At the LAK level, In₂Al₂PSb₃ (R3m, No. 160) (under biaxial strain of -2% in the (0001) plane) shows a near-Fermi-level density of states (DOS, window half-width ≈ 0.2 eV) of 0.027 states/eV per atom.
According to HSE06, bcc tantalum metal (+4.5% shear deformation between [110] and [001]) has a near-Fermi-level density of states (DOS, window half-width ≈ 0.2 eV) of 1.097 states/eV per atom and a mean Fermi speed of 6.922 10⁵ m/s.